Simulation summary

amorphous SiO2 with 4.1 OH per nm², reaction O-H* + Ru(EtCp)2 → O-Ru(EtCp)* + EtCpH (Ru(EtCp)2 = bis(ethylcyclopentadienyl)ruthenium) at a full inhibitor layer of butyl(dimethylamino)dimethylsilane (bound by SiMe2(nBu)(NMe2) + H* → SiC6H15* + C2H7N; 2.1 per nm²), less one molecule per cell,, 1.45 nm² cell, gas at 10 Pa | transition-state theory on optB88-vdW//r2SCAN+rVV10 (remark: not checked against measurements; an unconfirmed saddle; one patch of a glass that a learned potential made; the slab has a lower form; with estimated vibrations) | Arrhenius activation energy of the reaction from the adsorbed state at 250 °C 1.87 eV | log10 of the forward rate constant from the adsorbed state (s⁻¹) at 250 °C -6.1 | common logarithm of the rate coefficient for the reverse process (per second) at 250 °C 8.2 | log10 of the reaction probability at 250 °C -17.1
bare W(110), reaction HfCl4 → HfCl3* + Cl* at a full inhibitor layer of diethyl sulfide (bound by Et2S → C2H5S* + C2H5*; 2.7 per nm²), less one molecule per cell,, 1.48 nm² cell, gas at 10 Pa | transition-state theory on r2SCAN+rVV10 (remark: not checked against measurements; with estimated vibrations) | Arrhenius activation energy of the reaction from the adsorbed state at 250 °C 0.46 eV | log10 of the frequency factor for reaction of the adsorbed molecule in s⁻¹ at 250 °C 13.1 | log10 of the forward rate constant from the adsorbed state (s⁻¹) at 250 °C 8.7 | common logarithm of the rate coefficient for the reverse process (per second) at 250 °C 11.7 | log10(forward TOF / s⁻¹) at 250 °C, without the back reaction 4.1